Calculated properties

formula  space group  case  lab value  method  result
zinc-blende SnC  F$\bar{4}$3m  -  -  MS2  conduction-band effective mass 0.07 mₑ
cubic GaN  -  +2.4% equibiaxial strain in (001)  unstrained GaN (zincblende, F-43m): band gap = 3.24 eV (300 K, direct)  LDA  calculated E$_g$ 1.72 eV